{"formula": "CuMnRhO4", "sg": "Imma", "xc": "r2SCAN", "density [g/cm³]": 6.46, "energy above competing phases [meV/atom]": -9, "cohesive energy [eV/atom]": 4.75}
{"formula": "NiTiS2", "sg": "No. 164", "xc": "r2SCAN", "density [g/cm³]": 4.95, "energy above competing phases [meV/atom]": 69, "cohesive energy [eV/atom]": 4.93, "states at Fermi level [per eV per atom]": 0.32}
{"formula": "half-Heusler LuPtSb", "xc": "r2SCAN", "density [g/cm³]": 11.93, "energy above competing phases [meV/atom]": -215, "cohesive energy [eV/atom]": 5.50}
{"formula": "KAlTiO4", "sg": "No. 82", "xc": "r2SCAN", "density [g/cm³]": 2.42, "cohesive energy [eV/atom]": 5.95}
{"formula": "Sc3TcC4", "sg": "Immm", "xc": "r2SCAN", "density [g/cm³]": 5.01, "energy above competing phases [meV/atom]": 28, "cohesive energy [eV/atom]": 6.67, "states at Fermi level [per eV per atom]": 0.24}
{"formula": "Bi3GaO6", "sg": "No. 146", "xc": "r2SCAN+rVV10", "density [g/cm³]": 9.21, "cohesive energy [eV/atom]": 4.17}
{"formula": "NiSnTe2", "sg": "No. 166", "xc": "LDA", "density [g/cm³]": 7.95, "states at Fermi level [per eV per atom]": 0.65}
{"formula": "rock salt rubidium iodide", "sg": "No. 225", "xc": "r2SCAN", "density [g/cm³]": 3.48, "energy above competing phases [meV/atom]": -284, "cohesive energy [eV/atom]": 2.73, "experimental value": "density 3.55 g/cm³ (cubic, 298 K), cohesive energy 2.7 eV per atom"}